Simulation summary

a-SiO2 with free OH groups (restructured, HF uptake of 5.5 molecules nm⁻²), surface area of 1.45 nm² per cell by r2SCAN+rVV10 (remark: a rebuilt layer, which a real surface needn't reach; one patch of a glass that a learned potential made) -> mean net atomic charge (Bader) of added F with 1 Si neighbors -0.86 e, mean F-Si bond length for added fluorine bonded to 1 Si 1.579 Å
gas-phase reaction RuI3 → RuI2 + I by r2SCAN+rVV10//PBE0-D3(BJ) (remark: not checked against measurements; spin-orbit coupling is treated only roughly) -> heat of reaction, ΔH, at 298 K 198.0 kJ mol⁻¹
low-density a-InGaZnO4 (ρ = 5.53 g/cm³), O atom (bonded to 2 Ga and 1 Zn; 3.09 Å from the defect) at interstitial H (charge -1; as a hydroxyl; nearest metals Ga at 2.4 Å, Zn at 2.5 Å, Zn at 2.5 Å, Zn at 2.9 Å and Ga at 3.1 Å) by DFT-r2SCAN (remark: not checked against measurements; a learned potential made the glass; it may ionize in a larger cell; metals trap two of the electrons, and in HSE06 such forms are almost never as stable as charge +1; includes a lasting rearrangement of the glass; without the cell's charged background, about 0.2 eV higher per unit of positive charge; with the core hole its sign may differ) -> O 1s BE shift (initial state only) vs. mean O BE of the defect-free film -0.22 eV, initial-state O 1s core-level binding energy shift relative to the same atom in the defect-free structure -0.21 eV
BiPtSe [P213], r2SCAN structure by DFT-r2SCAN -> Sharvin conductance per unit area through the (001) plane 0.367 ×10¹⁵ S/m², Sharvin conductance per unit area through the (110) plane 0.341 ×10¹⁵ S/m², Sharvin conductance per unit area through the (111) plane 0.350 ×10¹⁵ S/m²
gadolinium-doped wurtzite AlN (25% of cation sites), σ = 0, monodomain, single SQS configuration, Al36Gd12N48 by DFT (LDA) (remark: not checked against measurements) -> second-order elastic constant C11 275 GPa, second-order elastic constant C12 133 GPa, second-order elastic constant C13 121 GPa, second-order elastic constant C33 262 GPa, second-order elastic constant C44 77 GPa
In-Zn-O in the amorphous phase (In:Zn at. ratio 2:1), O atom (bonded to 3 In; 3.61 Å from the defect) at an O vacancy holding two H (charge +2; as one H on metal and a hydroxyl; the missing O was bonded to 4 In; nearest metals In at 2.1 Å, In at 2.2 Å, In at 2.7 Å, In at 3.1 Å and In at 3.5 Å) by HSE06 on r2SCAN geometries (remark: such values missed their lab check; a learned potential made the glass) -> ¹⁷O C_Q 2.28 MHz
anatase TiO2 supercell of 8 formula units containing 1 substitutional Mg (Ti site) and 1 interstitial Mg, lowest-energy configuration found, zero stress, space group P1, axes of the ideal anatase cell with a ≤ b by r2SCAN+rVV10 (remark: not checked against measurements; the cell is polar, so this may be a frozen ferroelectric's response; includes local shifts around the defects) -> ionic polarisation (point-charge model, formal valences) 8.4 μC/cm2
corundum-type gallium oxide, Sb incorporated on the Ga sublattice (SbGa), N_defect = 1E+20 cm-3, zero defect charge by r2SCAN + T-matrix and Boltzmann transport (remark: this method missed its lab check) -> mean phonon relaxation rate due to defect scattering at 1.5 THz 1.3 ns⁻¹, mean phonon relaxation rate due to defect scattering at 2 THz 4.8 ns⁻¹, mean phonon relaxation rate due to defect scattering at 3 THz 86 ns⁻¹, mean phonon relaxation rate due to defect scattering at 4 THz 110 ns⁻¹, mean phonon relaxation rate due to defect scattering at 6 THz 59 ns⁻¹, mean phonon relaxation rate due to defect scattering at 8 THz 100 ns⁻¹
a-InGaZnO (In:Ga:Zn = 3:1:2), O atom (neighbours Ga at 1.86 Å (which has 4 O), Zn at 1.86 Å (4 O), In at 2.18 Å (6 O)), defect-free, melt-quenched sample 6 by DFT-r2SCAN (remark: not checked against measurements; a learned potential made the glass) -> O 1s BE shift (initial state only) vs. mean O BE of the defect-free film -0.06 eV
aqueous-phase deprotonation step [AgCl(H2O)2] → [AgCl(OH)]⁻ + H2O + H⁺ by r2SCAN-D4/SMD//B3LYP-D4 with no outer waters and a literature proton hydration energy (remark: the same calculation in ωB97M-V/SMD missed its lab check; the method's mean absolute error on like measurements is 4.0 log units) -> ionisation constant pKa at 25 °C 10.5
gas-phase reaction Mg(Me-amd)2 + H2O → Mg(OH)(Me-amd) + HMe-amd, Me-amd: N,N'-dimethylacetamidinato by r2SCAN-D4//PBE0-D3(BJ) (remark: not checked against measurements; the saddle lies below the separated products; the reactants first form a complex; the barrier from the reactants' complex may be much higher) -> apparent enthalpy barrier of the single step at 298 K, relative to infinitely separated reactants -52.9 kJ mol⁻¹
Cl at the Ir/TiN coincidence phase boundary with (111) planes facing each other and Ti-terminated TiN, 1.02 nm² of interface per solute atom, surface cell ratio 16:13, relative rotation 13.9°, residual TiN strain 0.8% / 0.8% by DFT-PBEsol (remark: the same calculation in r2SCAN missed its lab check; an idealized interface, with no sites tried inside the TiN; the conductor would break within itself first) -> Rice-Wang change in cleavage work per impurity atom (negative when embrittling), impurity left on the TiN side of the cleaved interface -6.46 eV
ScF3(100) surface at its five-coordinated site, reaction Sc(acac)* + F* + Hacac(g) → Sc(acac)2* + HF(g) at a top Sc atom (originally bonded to 5 F), surface area of 1.62 nm² per cell by HSE06-D3(BJ)//r2SCAN+rVV10 (remark: not checked against measurements; a state may be metastable; crowded by its periodic images) -> reaction energy for uptake of the ligand 0.54 eV
isolated neutral C–Ta diatomic system, lowest electronic state found, relative to the separated-atom limit by scalar-relativistic CCSD(T) (remark: not checked against measurements) -> interatomic potential at 0.2 Å 6991.2 eV, interatomic potential at 0.25 Å 4249.7 eV, interatomic potential at 0.3 Å 2768.3 eV, interatomic potential at 0.35 Å 1869.1 eV, interatomic potential at 0.4 Å 1292.1 eV, interatomic potential at 0.45 Å 915.9 eV
Ag_2 on Si(111) terminated with 1 ML CH3, counted as one CH3 per top Si atom, most stable configuration found, no reaction with the surface by DFT-PBEsol (remark: the same calculation in r2SCAN+rVV10 missed its lab check; may include a change of the surface itself) -> cluster binding energy per atom vs. separated adatoms on the surface (positive = bound) 1.00 eV, adatom detachment energy (one atom, final state an isolated adatom) 2.00 eV, energy per metal atom referenced to the bulk phase of the metal 1.95 eV, average energy per atom needed to remove all atoms of the cluster from the surface to vacuum as free atoms 1.14 eV
amorphous Si3N4 with 4.3 NH2 and 4.3 NH per nm², carrying the product of RuO4 → RuO4* (with new covalent bonds), H2 adsorbed, 1.16 nm² cell by transition-state theory on rev-vdW-DF2//r2SCAN+rVV10 (remark: not checked against measurements; one patch of a glass that a learned potential made; the precursor's own reaction is doubtful; the slab has a lower form) -> log10 of the molecular desorption rate constant in s⁻¹ at 250 °C 13.0, log10 of the molecular desorption rate constant in s⁻¹ at 350 °C 13.0, log10 of the molecular desorption rate constant in s⁻¹ at 450 °C 12.9